DFT results

1. CsKSeF6 [P312], neutral K interstitial, 27-atom cell: mBJ calculated widest band gap in the vicinity of the Fermi level 3.268 eV, calculated gap between the highest occupied and lowest unoccupied levels 0.000 eV